DFT results

HSE06 on r2SCAN+rVV10 geometries predicts that Lu- and Ta-codoped o-Hf0.5Zr0.5O2 (Pca2₁), Lu at 3.12% and Ta at 3.12% of the cation sublattice (zero stress, one Hf15Zr15LuTaO64 SQS supercell, coherent switching path through the t-phase) has a theoretical bandgap (at the transition state) of 5.52 eV.